Simulation summary

PBEsol predicts that GaB₃Sb₂As₂ (No. 8) (+1% uniaxial strain parallel to [010]) has a volume of 17.8 Å³/atom.
OFR2 predicts that Ba₄SbAs (No. 123) has a volume of 41.5 Å³/atom.
HSE06 gives TiTa₂Nb₃ (No. 123) a volume of 17.8 Å³/atom.
r2SCAN gives BaCaAg₄Si₄ (No. 65) a volume of 20.5 Å³/atom.